[DFT-PBEsol] (11-20)-oriented Ru2Ir2Co surface [R3m, rhombohedral], d_slab = 9.3 Å: γ_surf = 3.24 J/m²
[DFT-r2SCAN] (110)-oriented Pd2GeSi surface [P4mm, tetragonal], d_slab = 14.5 Å (remark: doubtful): vacuum work function = 4.70 eV
[mBEEF] LiSc2NbN4 [Fmm2, orthorhombic]: theoretical largest spacing between adjacent energy levels near the Fermi level = 1.112 eV, theoretical occupied-unoccupied gap = 1.112 eV
[r2SCAN+D3(BJ)] Rb4KH5 [R-3m, rhombohedral], Ca_{Rb} center (site 2 of 2), substituted fraction x = 1/12: substitution energy E_sub = 0.32 eV
[DFT-HSE06] LuSc5IrO12 [P1, triclinic]: theoretical E_gap = 2.01 eV
[MGGAC] Au3Sn2Ge2 [C2/m, monoclinic]: DOS within ~0.2 eV of EF = 0.316 states/eV per atom
[DFT-PBEsol] (100)-oriented Ni2AuIn2 surface [P4/mbm, tetragonal], d_slab = 13.7 Å: γ_surf = 1.56 J/m²
[vdW-DF2] (010)-oriented WAs2 surface [Cmc2_1, orthorhombic], d_slab = 11.7 Å (remark: doubtful: it includes the strain energy of another functional's geometry): γ_surf = 0.57 J/m²
[DFT-r2SCAN] (010)-oriented SrRu2Ge2 surface [Fddd, orthorhombic], d_slab = 7.8 Å: γ_surf = 1.68 J/m²
[HISS] ZrNbNi2Ge4 [P4mm]: theoretical E_gap = 0.00 eV
[PET-OMat-S (machine-learned potential)] (010)-oriented VW4Si10 surface [Fmmm, orthorhombic], d_slab = 7.8 Å: γ_surf = 2.25 J/m²
[r2SCAN+rVV10] YScAs2O8 [I-4m2, tetragonal], H_{i} (q = 0) center, 36 atoms per supercell, pure elements as reference: energy of formation = 1.29 eV